First-principles data

face-centered cubic Al (111)/orthorhombic Ba2ZnBi2 (010)
functional: r2SCAN+rVV10
shortest interfacial contact distance: 2.91 Å
dipole potential step across the interface: 1.39 eV

hexagonal NbSe2 (0001)/rhombohedral La2GeI2 (0001)
functional: r2SCAN+rVV10
shortest interfacial contact distance: 3.69 Å
dipole potential step across the interface: 0.780 eV

P63/mmc TaS2(0001) on R-3m NaInSe2(10-14)
functional: r2SCAN+rVV10
shortest interfacial contact distance: 3.11 Å
dipole potential step across the interface: 0.735 eV

Fm-3m Al(111) on P-3m1 Ge2Sb2Te5(0001)
functional: r2SCAN+rVV10
shortest interfacial contact distance: 2.89 Å
dipole potential step across the interface: -0.226 eV

face-centered cubic Pt (100)/cubic PbS (100), lattice match 3
functional: r2SCAN+rVV10
shortest interfacial contact distance: 2.36 Å
dipole potential step across the interface: 1.97 eV

cubic Fe (110)/orthorhombic InSbS3 (001)
functional: r2SCAN+rVV10
shortest interfacial contact distance: 2.17 Å
dipole potential step across the interface: 0.286 eV

hexagonal C (0001)/cubic InAs (110)
functional: r2SCAN+rVV10
shortest interfacial contact distance: 3.59 Å
dipole potential step across the interface: -0.214 eV

cubic TiN (100)/trigonal CaCd2P2 (0001)
functional: r2SCAN+rVV10
shortest interfacial contact distance: 2.43 Å
dipole potential step across the interface: -0.497 eV